HSE03 run on Co3Pd2Ni3 (space group P3m1) finished: magnetic moment per atom = 1.07 Bohr magnetons per atom